rev-vdW-DF2//r2SCAN+rVV10 predicts that the reaction Si2H6(g) → SiH3* + SiH3* (dissociative adsorption) at the two atoms of the upper terrace's last dimer (bare Si and bare Si) on otherwise hydrogen-terminated Si(001) 2x1 surface with rebonded SB-type steps (slab model with a 4.73 nm² lateral cell) (remark: not checked against measurements) has an adsorption energy before reaction, E(adsorbed) − E(separated) of -0.35 eV and a reaction energy ΔE, separated reactants → product of -2.38 eV.
r2SCAN+rVV10 gives the reaction O-BCl2* + H2O → O-BCl(OH)* + HCl (co-reactant's ligand exchange; following O-H* + BCl3 → O-BCl2* + HCl; the grafted B is bonded to one O of the surface) on low-cristobalite SiO2(101) with 4.9 single silanol groups per square nanometre (slab model with a 1.63 nm² lateral cell) (remark: not checked against measurements) an adsorption energy before reaction, E(adsorbed) − E(separated) of -0.96 eV, a reaction energy ΔE, separated reactants → separated products of -0.50 eV, a reaction energy at the most stable site found, from separated reactants to separated products of -0.66 eV, a ΔE_rxn from the separated reactants to the adsorbed products, prior to desorption of -0.93 eV and a desorption energy of the gaseous product of 0.42 eV.